First-principles data

formula & symmetry & system & method & remark & result \\
\hline
S1 Sb4 Sc5 & I4/mmm & (1 0 0) surface, 4.0-Å-thick slab & DFT (PBEsol) & - & density of states within about 0.2 eV of the Fermi energy 0.428 states/eV per atom \\
Cu1 In1 Y1 & P$\bar{6}$2m & - & r2SCAN meta-GGA & - & formation energy from the elements -0.52 eV atom⁻¹ \\
Hf4C2SbAs & P-6m2 & Ti substituting for Hf (site 1 of 2), 1 in 16 & r2SCAN+SOC & - & substitution energy 0.33 eV \\
Al1 Au1 Ta2 & P4mm & (1 1 0) surface, 4.0-Å-thick slab & r2SCAN+SOC & - & vacuum work function 4.58 eV \\
Mg1 Sn2 & P$\bar{6}$2m & - & DFT (PBEsol) & - & length of lattice vector a 5.736 Å \\
C1 Mo1 W1 & P$\bar{3}$m1 & (10$\bar{1}$0) surface, 10.5-Å-thick slab & MACE-MPA-0 (machine-learned potential) & - & γ$_{surf}$ 3.12 J/m² \\
Ag6 Al4 Cu1 Ni5 & Fmm2 & - & EAM (force field) & - & aggregate shear-wave velocity V$_S$ 2.065 km s⁻¹; Debye characteristic temperature from elastic data 280.1 K \\
Br1 Cl2 Cs3 & P$\bar{3}$m1 & (11$\bar{2}$0) surface, 12.4-Å-thick slab & DFT-LDA & doubtful: it includes the strain energy of another functional's geometry & γ$_{surf}$ 0.24 J/m² \\
Br1 Cu1 I2 & P2$_1$/m & (1 1 0) surface, 11.2-Å-thick slab & r2SCAN meta-GGA & doubtful: a missing or small moment may come from starting with too little spin, or none & vacuum work function 6.26 eV \\
Ba2 Ge1 O2 S2 & P2$_1$/m & (0 1 0) surface, 12.2-Å-thick slab & HSE06 hybrid DFT & - & electron affinity (EA) 1.94 eV \\
Al1 Nb2 Ru6 Ti3 & Pmm2 & Al$_{\mathrm{Nb}}^{0}$ (site 2 of 2), 24 atoms/cell & r2SCAN meta-GGA & - & density of states within about 0.4 eV of the Fermi energy 0.235 states/eV per atom \\
Ca3 Pd4 Sn2 & C2/m & (0 1 0) surface, 6.8-Å-thick slab & SevenNet-l3i5 (machine-learned potential) & - & γ$_{surf}$ 0.71 J/m² \\
Ga1 Ge4 Ni2 Sc4 & C2/m & - & DFT (PBEsol) & - & minimum nearest-neighbour distance 2.342 Å \\
Hf1 S2 Se2 Ta1 & C2/m & P$_{\mathrm{S}}$, 1-in-12 replacement & r2SCAN+SOC & - & density of states within about 0.4 eV of the Fermi energy 0.346 states/eV per atom \\
delafossite copper aluminum oxide & R$\bar{3}$m & Pb$_{\mathrm{Al}}$, 1-in-13 replacement & r2SCAN meta-GGA & - & calculated largest energy gap near the Fermi level 1.423 eV; calculated E$_{gap}$ (HOMO-LUMO) 0.382 eV \\
S1 Se1 Sn1 Zn1 & R3m & 2D slab, 3 ML & HSE06@PBE & doubtful & electron affinity (EA) 3.79 eV \\
Au1 Cu2 Y3 & P4/mmm & - & r2SCAN meta-GGA & - & K$_0$ 80 GPa \\
Al1 Sr6 Zn5 & Cmmm & Ba$_{\mathrm{Sr}}$ (8-fold site), 16.7% Ba-doped & DFT (PBEsol) & - & length of lattice vector a 5.436 Å; lattice parameter b 16.29 Å; cell parameter along the c axis 7.839 Å; average bond length at the dopant site (8 nearest neighbors) 3.385 Å; relative change in volume per atom 2.249 % \\
Ag2 Sc1 Sr1 & P4/mmm & - & DFT (PBEsol) & - & density of states within about 0.4 eV of the Fermi energy 0.786 states/eV per atom \\
yttrium fluoroselenide & P6$_3$/mmc & (10$\bar{1}$0) surface, 7.0-Å-thick slab & DFT (PBEsol) & - & γ$_{surf}$ 0.79 J/m² \\
Cl1 Fe1 O2 Sr1 & C2/m & - & r2SCAN+rVV10 & not the ground state; doubtful: it includes the strain energy of another functional's geometry & formation energy from the elements -2.36 eV atom⁻¹ \\
La1 O6 Sr1 Ti2 & I$\bar{4}$2m & La$_{\mathrm{Sr}}^{0}$, 40 atoms/cell & DFT (PBEsol) & - & density of states within about 0.4 eV of the Fermi energy 0.325 states/eV per atom \\
Al1 Cu1 Mg2 & - & (0001)-cut slab, slab thickness of about 13 Å, surface indexed in the ordered cell & DFT (PBEsol) & - & density of states within about 0.2 eV of the Fermi energy 0.341 states/eV per atom \\
Hg2 La1 & - & (11$\bar{2}$0)-cut slab, around 8 angstroms thick, outermost mercury swapped out for copper & DFT (PBEsol) & - & vacuum work function 3.28 eV \\